{"compound": "m-ZrO2", "system": "Ge_Zr-C_O complex, charge +1, spin 1/2, on the O site with 4 Zr at a mean 2.21 Å, about C1 symmetry, nucleus: Zr with 7 O at 2.02 to 2.33 Å, 3.24 Å from the atom with the most spin", "method": "DFT-HSE06", "remark": "this charge is never the stable one; the isotropic part lacks core polarization", "axial ⁹¹Zr hyperfine coupling b (A∥ = a + 2b) [MHz]": -1.42}